DFT results

(1 0 0) monoclinic BaHg2Sn2 surface (C2/m) / r2SCAN / surface energy: 0.42 J m-2
monoclinic KCOF3 (potassium trifluoromethoxide) (P2_1/c), (0 1 0)-oriented surface / r2SCAN+rVV10 / surface energy: 0.23 J m-2